DFT results

Task: estimate the r2SCAN+rVV10 result for P-3m1 CaMg2As2(10-11) on I-42d CuGaSe2(101).
Answer: separation work 0.621 J m⁻², shortest interfacial contact distance 2.33 Å and interface dipole (ID) -0.817 eV

Task: estimate the r2SCAN+rVV10 result for cobalt aluminide (110) with a titanium carbide (100) overlayer.
Answer: separation work 2.80 J m⁻², shortest interfacial contact distance 2.06 Å and work function of TiC minus that of CoAl -0.404 eV

Task: estimate the r2SCAN+rVV10 result for ruthenium(0001) with a neodymium monotelluride (100) overlayer, fit 3.
Answer: separation work 2.20 J m⁻², shortest interfacial contact distance 2.69 Å and work function of NdTe minus that of Ru -1.70 eV

Task: estimate the r2SCAN+rVV10 result for gold(100) with a LaCd(100) overlayer.
Answer: separation work 3.14 J m⁻², shortest interfacial contact distance 2.82 Å and work function of LaCd minus that of Au -2.28 eV

Q: What does r2SCAN+rVV10 give for strontium titanate (100) with a potassium fluoride (100) overlayer, fit 3?
A: The separation work is 1.45 J m⁻², the shortest interfacial contact distance is 2.05 Å and the interface dipole (ID) is -2.32 eV.

Task: estimate the r2SCAN+rVV10 result for P42/mnm TaO2(100) on R-3m TlBiTe2(0001) (remark: this method failed a lab check: work of separation).
Answer: separation work 0.327 J m⁻²

Task: estimate the r2SCAN+rVV10 result for NbRh3(110) with an aluminum(110) overlayer, fit 3.
Answer: separation work 5.89 J m⁻², shortest interfacial contact distance 2.50 Å and work function of Al minus that of NbRh3 -0.358 eV

Q: What does r2SCAN+rVV10 give for P63/mmc MoSe2(0001) on Fd-3m Ge(111), fit 2?
A: The separation work is 0.606 J m⁻², the shortest interfacial contact distance is 2.80 Å and the interface dipole (ID) is -0.357 eV.

Task: estimate the r2SCAN+rVV10 result for CaMg2Sb2(10-11) with a molybdenum diselenide (0001) overlayer.
Answer: separation work 0.352 J m⁻², shortest interfacial contact distance 2.81 Å and interface dipole (ID) 0.281 eV

Q: What does r2SCAN+rVV10 give for SrGeTeO6(0001) with a tungsten diselenide (0001) overlayer?
A: The separation work is 0.319 J m⁻², the shortest interfacial contact distance is 3.13 Å and the interface dipole (ID) is 0.429 eV.

Q: What does r2SCAN+rVV10 give for Fm-3m Rb2O(100) on R-3m NaTlO2(10-14)?
A: The separation work is 0.477 J m⁻², the shortest interfacial contact distance is 2.84 Å and the interface dipole (ID) is -2.61 eV.

Task: estimate the r2SCAN+rVV10 result for Pt5Se4(001) with a Nb4AlC3(0001) overlayer.
Answer: separation work 3.04 J m⁻², shortest interfacial contact distance 2.58 Å and work function of Nb4AlC3 minus that of Pt5Se4 -0.777 eV

Task: estimate the r2SCAN+rVV10 result for CaCd2As2(0001) with a hexagonal boron nitride (0001) overlayer, fit 2.
Answer: separation work 0.386 J m⁻², shortest interfacial contact distance 2.88 Å and interface dipole (ID) -0.620 eV

Task: estimate the r2SCAN+rVV10 result for magnesium oxide (100) with a tellurium(10-10) overlayer.
Answer: separation work 0.351 J m⁻², shortest interfacial contact distance 3.01 Å and interface dipole (ID) 0.376 eV

Task: estimate the r2SCAN+rVV10 result for magnesium oxide (100) with a FeCo(110) overlayer (remark: this method failed a lab check: work of separation).
Answer: separation work 0.964 J m⁻²

Task: estimate the r2SCAN+rVV10 result for ruthenium(0001) with a ditantalum silicide (112) overlayer.
Answer: separation work 4.87 J m⁻², shortest interfacial contact distance 2.34 Å and work function of Ta2Si minus that of Ru -1.07 eV

Task: estimate the r2SCAN+rVV10 result for lanthanum ferrite (100) with a silicon(110) overlayer.
Answer: separation work 2.00 J m⁻², shortest interfacial contact distance 1.70 Å and interface dipole (ID) 1.30 eV

Q: What does r2SCAN+rVV10 give for P6/mmm LaZn5(0001) on Fm-3m Au(100), fit 3?
A: The separation work is 3.02 J m⁻², the shortest interfacial contact distance is 2.49 Å and the work function of LaZn5 minus that of Au is -0.454 eV.

Task: estimate the r2SCAN+rVV10 result for Ca2ZnN2(001) with a strontium hafnate (101) overlayer.
Answer: separation work 1.35 J m⁻², shortest interfacial contact distance 2.23 Å and interface dipole (ID) 2.48 eV

Q: What does r2SCAN+rVV10 give for Pnma NiSi(011) on Pmn21 Cu2HgSiS4(110) (remark: this method failed a lab check: work of separation)?
A: The separation work is 1.34 J m⁻².

Task: estimate the r2SCAN+rVV10 result for bismuth metasilicate (110) with a lanthanum monoselenide (100) overlayer (remark: this method failed a lab check: work of separation).
Answer: separation work 1.76 J m⁻²

Task: estimate the r2SCAN+rVV10 result for molybdenum diselenide (0001) with a xenon tetrafluoride (11-1) overlayer, fit 2.
Answer: separation work 0.198 J m⁻², shortest interfacial contact distance 3.00 Å and interface dipole (ID) 0.202 eV

Task: estimate the r2SCAN+rVV10 result for indium nitride (11-20) with an AlGaAs2(100) [zincblende (110)] overlayer.
Answer: separation work 1.54 J m⁻², shortest interfacial contact distance 1.84 Å and interface dipole (ID) 0.524 eV

Q: What does r2SCAN+rVV10 give for sodium yttrium sulfide (10-11) with an yttrium oxyfluoride (0001) overlayer, fit 3?
A: The separation work is 0.815 J m⁻², the shortest interfacial contact distance is 2.15 Å and the interface dipole (ID) is -0.799 eV.

Q: What does r2SCAN+rVV10 give for strontium oxide (100) with an iron diarsenide (010) overlayer, fit 2?
A: The separation work is 0.446 J m⁻², the shortest interfacial contact distance is 3.29 Å and the interface dipole (ID) is 1.26 eV.

Task: estimate the r2SCAN+rVV10 result for germanium(111) with a BaMg2Sb2(0001) overlayer.
Answer: separation work 1.13 J m⁻², shortest interfacial contact distance 2.68 Å and interface dipole (ID) -1.19 eV

Task: estimate the r2SCAN+rVV10 result for hafnium(10-10) with a Pd20Te7(11-20) overlayer.
Answer: separation work 4.21 J m⁻², shortest interfacial contact distance 2.54 Å and work function of Pd20Te7 minus that of Hf 0.915 eV

Q: What does r2SCAN+rVV10 give for cesium sulfide (101) with a magnesium fluoride (101) overlayer?
A: The separation work is 0.433 J m⁻², the shortest interfacial contact distance is 2.48 Å and the interface dipole (ID) is 2.03 eV.

Task: estimate the r2SCAN+rVV10 result for LaNi2(110) with a scandium monosilicide (001) overlayer.
Answer: separation work 2.71 J m⁻², shortest interfacial contact distance 2.24 Å and work function of ScSi minus that of LaNi2 0.787 eV

Task: estimate the r2SCAN+rVV10 result for barium triselenide (001) with a magnesium antimonate (001) overlayer.
Answer: separation work 1.16 J m⁻², shortest interfacial contact distance 1.81 Å and interface dipole (ID) -0.541 eV

Q: What does r2SCAN+rVV10 give for KPrTe2(10-14) with a titanium nitride (100) overlayer (remark: this method failed a lab check: work of separation)?
A: The separation work is 0.566 J m⁻².

Task: estimate the r2SCAN+rVV10 result for lanthanum zirconate (110) with a gallium antimonide (110) overlayer.
Answer: separation work 0.511 J m⁻², shortest interfacial contact distance 1.90 Å and interface dipole (ID) 1.31 eV